Simulation summary

hexagonal KAs4O6Br (P6/mmm), Cd_As, sublattice concentration 1/12 / r2SCAN meta-GGA / substitution energy: 2.11 eV
Nb4Cr4CN3 (Amm2), O substituting for N (site 2 of 2), 1 in 6 / DFT-LDA (remark: doubtful: it includes the strain energy of another functional's geometry) / substitution energy: -1.51 eV
ZrTa2N (P4/nmm), C substituting for N, 1 in 8 / MACE-MPA-0 (machine-learned potential) / substitution energy: 1.45 eV
rhombohedral indium gallium aluminum nitride In4GaAlN6 (R3), O_N (next to 4 In), sublattice concentration 1/12 / vdW-DF-cx (remark: doubtful: it includes the strain energy of another functional's geometry) / substitution energy: -1.93 eV